DFT results

ZrCu4Al8 (space group C2/m, #12); hybrid DFT (HSE06); DOS within ~0.4 eV of E_F: 0.275 states/eV per atom
W3Mo3Cr2N8 (space group P3m1, #156), Sn at the Mo position (site 2 of 3), dopant: Sn, 11.1%; hybrid DFT (HSE06) (remark: doubtful: the cell isn't fully relaxed); DOS within ~0.4 eV of E_F: 0.235 states/eV per atom; spin polarization around the Fermi energy: -17.73 %; net magnetic moment of the simulation cell (spin only): 12.72 Bohr magnetons; largest atomic spin magnetic moment: 2.624 Bohr magnetons
YRhPt2 (space group P4/mmm, #123), neutral vacant Y site, supercell of 32 atoms; DFT (r2SCAN); DOS within ~0.4 eV of E_F: 0.880 states/eV per atom
Sc2AuAg3 (space group P4mm), Mg substituting for Sc (next to 9 Ag and 1 Au), 1 in 8; r²SCAN+SOC; DOS within ~0.4 eV of E_F: 0.404 states/eV per atom